First-principles data

At the harmonic transition-state theory on r2SCAN+rVV10//rev-vdW-DF2 level, the reaction Ti(CH3CH(CH3)O)4* → Ti(CH3CH(CH3)O)3(CH3C(CH3)O)* + H* on Si-terminated C54-TiSi2(111) precovered with 7.7 Cl per nm² (1.82 nm² cell) (remark: the same calculation in rev-vdW-DF2 missed its lab check on clean surfaces' barriers; the surface itself rearranges; the layer rearranges into a higher form than its reference, and a lower one may exist; may include a further rebuilding of the surface; any barrier to entering the layer is left out; may be too fast, as any rise to the separated fragments isn't counted) shows a log10 of the unblocked reaction probability per gas-surface encounter at 300 °C (no blocking by the layer) of -13.2.
According to harmonic transition-state theory on optB88-vdW//rev-vdW-DF2, HCHO* dissociation into HCO* + H* on the Ir(111) surface at an acac coverage of 3.1 nm⁻² (1.61 nm² cell, acac: acetylacetonate) (remark: the same calculation in rev-vdW-DF2 missed its lab check on clean surfaces' barriers; the layer has a lower arrangement that the search missed; the layer rearranges into a higher form than its reference, and a lower one may exist; the search may have missed a lower arrangement of the layer; any barrier to entering the layer is left out; the saddle is mainly another motion than the bond's breaking) has a log10 of the unblocked reaction probability per gas-surface encounter at 300 °C (no blocking by the layer) of -0.1.
According to harmonic transition-state theory on r2SCAN+rVV10//rev-vdW-DF2, the reaction Ru(cymene)(tmm)* → Ru(CH2C(CH)CH2)(cymene)* + H* on Ru(0001) precovered with 1.9 tmm per nm² (1.59 nm² cell, cymene: p-cymene, tmm: trimethylenemethane) (remark: the same calculation in rev-vdW-DF2 missed its lab check on clean surfaces' barriers; the barrier may be too low, as DFT didn't follow the whole path; any barrier to entering the layer is left out; may be too fast, as any rise to the separated fragments isn't counted) has a log10 of the unblocked reaction probability per gas-surface encounter at 300 °C (no blocking by the layer) of 0.0.
According to harmonic transition-state theory on RPBE//rev-vdW-DF2, the reaction Rh(MeCp)(chd)* → Rh(chd)* + (MeCp)* on Rh(211) precovered with 7.9 NH per nm² (1.78 nm² cell, chd: 1,3-cyclohexadiene) (remark: getting through the layer probably has a higher barrier; may be too fast, as any rise to the separated fragments isn't counted) has a log10 of the unblocked reaction probability per gas-surface encounter at 300 °C (no blocking by the layer) of -29.4.
At the harmonic transition-state theory on RPBE//rev-vdW-DF2 level, H elimination from adsorbed Si3H8 to adsorbed SiH3SiH2SiH2 on Si-terminated IrSi(011) (lattice axes b < a < c) carrying 8.9 Cl/nm² (1.57 nm² cell) (remark: the saddle has no imaginary mode on a rigid slab; any barrier to entering the layer is left out; DFT didn't follow the whole path) shows a log10 of the unblocked reaction probability per gas-surface encounter at 300 °C (no blocking by the layer) of -18.3.
At the harmonic transition-state theory on r2SCAN+rVV10//rev-vdW-DF2 level, the elementary step SiH2I2* → SiHI2* + H* on tetragonal WSi2(112) (Si termination) with CH pre-adsorbed at 6.4 per nm² (1.24 nm² cell) (remark: the same calculation in rev-vdW-DF2 missed its lab check on clean surfaces' barriers; the surface itself rearranges; the layer rearranges into a higher form than its reference, and a lower one may exist; any barrier to entering the layer is left out; the saddle is mainly another motion than the bond's breaking) shows a log10 of the unblocked reaction probability per gas-surface encounter at 300 °C (no blocking by the layer) of -5.3.
At the harmonic transition-state theory on RPBE//rev-vdW-DF2 level, the reaction Si3H8* → SiH3SiHSiH3* + H* on Si-terminated CoSi2(111) precovered with 1.3 iPr-amd per nm² (1.49 nm² cell, iPr-amd: N,N'-diisopropylacetamidinate) shows a log10 of the unblocked reaction probability per gas-surface encounter at 300 °C (no blocking by the layer) of -24.5.
At the harmonic transition-state theory on RPBE//rev-vdW-DF2 level, the reaction AlH3(N(CH3)3)* → AlH3* + N(CH3)3* on Al/Ir-terminated IrAl(110) precovered with 2.9 PF3 per nm² (1.02 nm² cell) (remark: only an estimate, as no saddle converged; may be too fast, as any rise to the separated fragments isn't counted) shows a log10 of the unblocked reaction probability per gas-surface encounter at 300 °C (no blocking by the layer) of 0.0.
At the harmonic transition-state theory on r2SCAN+rVV10//rev-vdW-DF2 level, the decomposition of adsorbed Al(CH3)3 to adsorbed Al(CH3)2 and CH3 over the molybdenum (321) surface with 7.2 preadsorbed CH3 per square nanometer (1.11 nm² cell) (remark: the same calculation in rev-vdW-DF2 missed its lab check on clean surfaces' barriers; the saddle has no imaginary mode on a rigid slab; the layer rearranges into a higher form than its reference, and a lower one may exist; the search may have missed a lower arrangement of the layer; may be too fast, as any rise to the separated fragments isn't counted) shows a log10 of the unblocked reaction probability per gas-surface encounter at 300 °C (no blocking by the layer) of -8.0.
According to harmonic transition-state theory on r2SCAN+rVV10//rev-vdW-DF2, the reaction Cu(P(CH3)3)(acac)* → Cu(P(CH3)3)* + acac* on Al-terminated θ-CuAl2(001) precovered with 21.9 Cu per nm² (1.83 nm² cell, acac: acetylacetonate) (remark: the same calculation in rev-vdW-DF2 missed its lab check on clean surfaces' barriers; the saddle has no imaginary mode on a rigid slab; the surface itself rearranges; counts from the reactant's rearranged layer; the layer is metastable; may be too fast, as any rise to the separated fragments isn't counted) has a log10 of the reactive sticking coefficient at 300 °C of 0.0.
At the harmonic transition-state theory on optB88-vdW//rev-vdW-DF2 level, SiH2I2(ad) → SiHI2(ad) + H(ad) on Ni/Si-terminated NiSi(111) precovered with PF3 at 2.6 × 10¹⁴ cm⁻² (1.16 nm² cell) (remark: the same calculation in rev-vdW-DF2 missed its lab check on clean surfaces' barriers; the barrier may be too high, as the path starts above the reactants' lowest state; the layer rearranges into a higher form than its reference, and a lower one may exist; any barrier to entering the layer is left out) shows a log10 of the unblocked reaction probability per gas-surface encounter at 300 °C (no blocking by the layer) of -5.2.
According to harmonic transition-state theory on r2SCAN+rVV10//rev-vdW-DF2, the reaction SiH3CH3* → CH3* + SiH3* on Si-terminated TaSi2(10-12) precovered with 7.9 CH3 per nm² (1.53 nm² cell) (remark: the same calculation in rev-vdW-DF2 missed its lab check on clean surfaces' barriers; the layer has a lower arrangement that the search missed; the barrier may be too high, as the path starts above the reactants' lowest state; the surface itself rearranges; counts from the reactant's rearranged layer; the top may be too high, as its layer is in a higher form than the reactant's; further bonds break past the saddle) has a log10 of the unblocked reaction probability per gas-surface encounter at 300 °C (no blocking by the layer) of -24.2.